- α-quartz SiO₂(0001) with a geminal silanol surface concentration of 9.7 × 10¹⁴ cm⁻², C atom (in C12H33HfN4; bonded to 3 H and N; 1.6 Å above the adsorbate-free surface's top heavy atom; one of 2 alike) of reacted Hf(NEtMe)4 (turned into C12H33HfN4 (with H from the slab, on O)), adsorbate coverage of 0.70 per nm²: r2SCAN ΔSCF on r2SCAN+rVV10 geometries (remark: its lab check passed, but had no case like this; other products may be lower) C 1s XPS binding energy referred to the vacuum level of the surface before adsorption and calibrated to a single measured peak 290.15 eV
- gas-phase reaction In(OH)2 → In(OH) + OH: ωB97M-V//PBE0-D3(BJ) (remark: not checked against measurements) BDE_298 172.7 kJ mol⁻¹, ΔG_rxn at 298 K and 1 bar 133 kJ mol⁻¹, ΔG_rxn at 500 K and 1 bar 106 kJ mol⁻¹, ΔG_rxn at 700 K and 1 bar 79 kJ mol⁻¹
- freestanding HfO₂ membrane with (111) faces and 5 cation layers, derived from the monoclinic P21/c polymorph, +1.5% equibiaxial strain, adsorbate-free: one-shot HSE06 on r2SCAN+rVV10 orbitals and geometries (remark: this method missed its lab check; the k-mesh can miss a band edge) ionisation potential from the bulk valence band maximum averaged over the two faces 7.96 eV
- bare Co(0001), reaction CoCp2 → Co(C5H5)* + C5H5* (CoCp2 = bis(cyclopentadienyl)cobalt) at a full inhibitor layer of bis(dimethylamino)dimethylsilane (bound by SiMe2(NMe2)2 → SiC6H17N2* + ½ H2; 0.7 per nm²), 1.47 nm² cell, gas at 10 Pa: transition-state theory on optB88-vdW//r2SCAN+rVV10 (remark: not checked against measurements; from a constrained structure, not a true saddle; the inhibitors move aside, over an unknown barrier; with estimated vibrations) base-10 logarithm of the per-site net rate in s⁻¹ at 150 °C, assuming no competing reactions -2.6, base-10 logarithm of the per-site net rate in s⁻¹ at 250 °C, assuming no competing reactions -1.8, base-10 logarithm of the per-site net rate in s⁻¹ at 350 °C, assuming no competing reactions -1.7
- amorphous InGaZnO₄, O atom (of a hydroxyl; neighbours Zn at 2.00 Å (which has 4 O), Zn at 2.03 Å (4 O), Zn at 2.04 Å (4 O); H at 0.978 Å; 0.98 Å from the defect) at interstitial H (charge +1; as a hydroxyl; nearest metals Zn at 2.3 Å, Zn at 2.6 Å, Zn at 2.6 Å, Zn at 2.7 Å and Ga at 2.8 Å), 1 eV broadening applied, energy calibrant: measured ZnO peak: r2SCAN with a full core hole (remark: such values missed their lab check; a learned potential made the glass) oxygen K-edge XAS onset (0.25 Mb cross-section threshold) 533.83 eV, O K-edge XAS centroid (528–548 eV) 539.63 eV, energy of the 1st of 2 peaks in the oxygen K-edge X-ray absorption spectrum 538.1 eV, O K-edge XAS peak position (peak 2 of 2) 547.1 eV
- sapphire (aluminium oxide), H at an interstitial site next to a Si dopant on an Al site (Hᵢ–Si_{Al}), charge -1, spin 1/2, about C3 symmetry, nucleus: Si with 1 H at 1.41 Å and 3 O at 1.80 Å, part of the defect and with the most spin: HSE06 (remark: the isotropic part lacks core polarization) isotropic hyperfine constant a(²⁹Si) -2164 MHz, axial spin-dipolar term b of the ²⁹Si A-tensor (A∥ = a_iso + 2b) -53.6 MHz
- bare Cu(111) surface, ordered monolayer of the thiol C6H6S (R-SH → RS* + ½ H2, R = phenyl): r2SCAN+rVV10 on rev-vdW-DF2 geometries (remark: this kind of calculation missed its lab check; without the metal adatoms that real thiolates bind) surface density that minimises the energy per adsorbed molecule (3.64, 4.55 and 5.21 compared) 3.64 molecules/nm²
- a-In–Ga–Zn–O with cation ratio In:Ga:Zn = 1:1:2, O atom (bonded to 1 In and 3 Zn; to 1 In and 2 Zn without the defect; 3.19 Å from the defect) at interstitial H (charge -1; as a hydroxyl; nearest metals Zn at 2.3 Å, Zn at 2.5 Å, Zn at 2.6 Å, In at 2.9 Å and Zn at 2.9 Å): LAK on r2SCAN geometries (remark: such values missed their lab check; a learned potential made the glass; it may ionize in a larger cell; metals trap two of the electrons, and in HSE06 such forms are almost never as stable as charge +1; includes a lasting rearrangement of the glass) nuclear quadrupole coupling constant C_Q of ¹⁷O -3.18 MHz
- gas-phase dissociative ionization e⁻ + ZrF(NMe2) → ZrF + NMe2⁺ + 2 e⁻: PBE0-D3(BJ)//ωB97X-D3(BJ) (remark: not checked against measurements; a ground state's spin is unsure; the ion is taken intact, though it has a lower isomer) thermochemical threshold E_th(0 K) 12.67 eV
- Ta(Hf) substitutional point defect at the 180° domain wall with (100) wall plane in FE orthorhombic Pca2_1 Hf₀.₅Zr₀.₅O₂, with the tetragonal pattern reversed and the polar layers in register, cations ordered in planes that alternate along c, charge +1, defect at (0, 0, 0) of the non-polar parent's cell, one defect per 51 Å² of wall, wall moving with oxygen crossing the cation plane: PBEsol on r2SCAN+rVV10 geometries (remark: not checked against measurements; uncorrected for its images' field, which can attract the wall) barrier to the wall stepping through the defect in the more favorable direction 0.149 eV, activation energy for the domain wall to step through the defect (harder direction) 0.222 eV, E_a for domain-wall motion past the defect (overall, easy direction) 0.198 eV, ΔE_barrier for the DW to pass the defect, overall, harder direction 0.222 eV
- asymmetric 51.7° grain boundary (6 -8 5)/(2 0 -1) (Σ25) in fluorite CoSi2: PBEsol + Landauer transport (remark: the same calculation in r2SCAN missed its lab check on pure metals' clean boundaries; may depend on the cell's size; may not be converged) specific resistance 1.99 fΩ m², average probability that an electron coming from the (6 -8 5) grain is reflected 62.4 %, average probability that an electron coming from the (2 0 -1) grain is reflected 61.5 %, G/A (Landauer) 0.3109 ×10¹⁵ S/m²
- amorphous Si₃N₄ with areal densities of 4.3 × 10¹⁴ NH₂/cm² and 4.3 × 10¹⁴ NH/cm², surface Si atom (bonded to 3 N, and to F of the adsorbate; 1.3 Å below the adsorbate-free surface's top heavy atom) beside reacted MoF6 (split into F5Mo (on N) and F (on Si)), adsorbate coverage of 0.86 per nm²: r2SCAN+rVV10 (remark: one small patch, and a learned potential made the glass; the surface is metastable, as it has a lower form; other products may be lower) d_min(Si–N) 1.70 angstrom, maximum bond distance r_max(Si–N) 1.72 angstrom, surface–adsorbate Si–F bond length 1.60 angstrom
- Rh(111) surface with a layer of adsorbed MeCp ligands, 1.01 nm² of surface per periodic cell: rev-vdW-DF2 (remark: not checked against measurements; a forced packing, past saturation) average formation energy per adsorbate with respect to CH₄ and H₂ gases, 4.0 adsorbates/nm² 5.34 eV
- 2Si+1Ga-backed N dangling-bond trap near Si₃N₄ on polar-face Al₀.₂₅Ga₀.₇₅N, 1.5 Å into the amorphous Si3N4 from interface 1, the metal face, (0001), of Al0.25Ga0.75N against Si3N4, total charge 0, reaction: N• + H2 → N-H + H: HISS (remark: one path at one site in one model; the bonds that change differ from those named; the released atom ends up bonded, not free; more than one step, with one saddle converged; not checked against measurements) apparent activation energy relative to the separated neutral dangling bond and gas-phase H₂ 1.17 eV
- the reaction CH2CHCH2* + O* → CH2CHCH* + OH* on Mo(110): r2SCAN+rVV10//rev-vdW-DF2 (remark: not checked against measurements) ΔE of reaction with adsorbates at infinite separation 0.76 eV
- amorphous In-Ga-Zn oxide (In:Ga:Zn = 1:3:2), Zn atom (bonded to 4 O; 3.43 Å from the defect) at an O vacancy holding one H (charge -1; as H on metal; the missing O was bonded to 2 In and 1 Ga; nearest metals In at 1.4 Å, In at 1.8 Å, Ga at 2.3 Å, Zn at 3.4 Å and Zn at 3.4 Å): r2SCAN (remark: such values missed their lab check; a learned potential made the glass; metals trap two of the electrons, and in HSE06 such forms are almost never as stable as charge +1) QCC C_Q for Zn-67 22.8 MHz, electric-field-gradient (EFG) asymmetry η 0.14
- an isolated pair of neutral Cl and Co atoms, lowest electronic state found: scalar-relativistic r2SCAN energy gap between the two lowest electronic configurations found at 0.3 Å 0.31 eV, energy gap between the two lowest electronic configurations found at 0.9 Å 0.78 eV, energy gap between the two lowest electronic configurations found at 1 Å 0.28 eV, energy gap between the two lowest electronic configurations found at 1.1 Å 0.77 eV, energy gap between the two lowest electronic configurations found at 1.2 Å 1 eV, energy gap between the two lowest electronic configurations found at 1.3 Å 0.54 eV
- the reaction cyclo[CCHCH(O)CHCH]* + O* → cyclo[CCCH(O)CHCH]* + OH* on Ru(10-11): harmonic transition-state theory on optB88-vdW//rev-vdW-DF2 (remark: the same calculation in rev-vdW-DF2 missed its lab check on barriers; the barrier may be too low, as DFT didn't follow the whole path) common logarithm of the rate constant of the forward reaction in s⁻¹ per site, at 200 °C and unit coverages -4.4, common logarithm of the rate constant of the forward reaction in s⁻¹ per site, at 300 °C and unit coverages -1.4, common logarithm of the rate constant of the forward reaction in s⁻¹ per site, at 400 °C and unit coverages 0.8, log₁₀(k_−1/s⁻¹), reverse step, per site with θ = 1 for each reacting adsorbate, T = 300 °C 6.0
- gas-phase dissociative electron attachment e⁻ + CF3C≡CH → CF3⁻ + C2H, parent molecule: 3,3,3-trifluoropropyne: CCSD(T)//ωB97X-D3(BJ) (remark: not checked against measurements) thermochemical threshold E_th(0 K) 3.59 eV
- free pair of neutral palladium and mercury atoms, lowest-energy state found, with respect to the isolated atoms: scalar-relativistic CCSD(T) (remark: not checked against measurements) interaction energy at a separation of 1.5 Å 35.70 eV, interaction energy at a separation of 1.6 Å 22.89 eV, interaction energy at a separation of 1.8 Å 8.735 eV, interaction energy at a separation of 2 Å 2.710 eV, interaction energy at a separation of 2.2 Å 0.325 eV, interaction energy at a separation of 2.4 Å -0.480 eV
- gas-phase reaction ZrI(NMe2)3 → ZrI(NMe2)2 + NMe2: ωB97M-V//PBE0-D3(BJ) (remark: not checked against measurements) BDE_298 382.1 kJ mol⁻¹, ΔG_rxn at 298 K and 1 bar 322 kJ mol⁻¹, ΔG_rxn at 500 K and 1 bar 280 kJ mol⁻¹, ΔG_rxn at 700 K and 1 bar 239 kJ mol⁻¹
- zinc-blende Si₀.₅Ge₀.₅, P dopant on a Si site (PSi), an ordered alloy, charge +1, atom: Si with 4 Ge at 2.40 to 2.41 Å, 3.9 Å from the defect: HSE06 ΔSCF on r2SCAN geometries (remark: such values missed their lab check; metastable, as the same atoms form a lower defect; one k-point can split like atoms by about 0.3 eV; the frozen core may make Si's shifts 10 to 20% too large) Si 2p core-level shift relative to the perfect crystal 0.29 eV
- gas-phase reaction TiCp2Me2 + HF → TiCp2MeF + CH4: transition-state theory on ωB97M(2)//PBE0-D3(BJ) (remark: not checked against measurements; the barrier from the reactants' complex may be much higher) common logarithm of the pseudo-unimolecular rate constant in s⁻¹ at 200 °C with the co-reactant at 100 Pa -0.7, common logarithm of the pseudo-unimolecular rate constant in s⁻¹ at 300 °C with the co-reactant at 100 Pa -0.1, common logarithm of the pseudo-unimolecular rate constant in s⁻¹ at 400 °C with the co-reactant at 100 Pa 0.3
- polar orthorhombic (Pca21) ZrO₂ with Zn on 3.12% of the cation sites and compensating vacancies on 1.56% of the O sites, (111) film, -2% biaxial strain, Zr₃₁ZnO₆₃ SQS cell, single domain, axis 1 = long axis, axis 3 ∥ P (fluorite reference): LDA (remark: not checked against measurements) piezoelectric tensor component e33 -2.52 C/m², piezoelectric tensor component e31 -1.07 C/m², piezoelectric tensor component e32 -2.11 C/m², piezoelectric tensor component e15 -0.14 C/m², piezoelectric tensor component e24 0.73 C/m²